First-principles data

Si$_2$C$_3$ (C2/m, No. 12) / PBEsol / v$_t$ (polycrystal): 6.833 km/s / θ$_D$ from elastic constants: 1050 K
Au$_3$NbSe$_2$Te$_2$ (Cmm2, No. 35) / r2SCAN / v$_t$ (polycrystal): 1.513 km/s / θ$_D$ from elastic constants: 162.7 K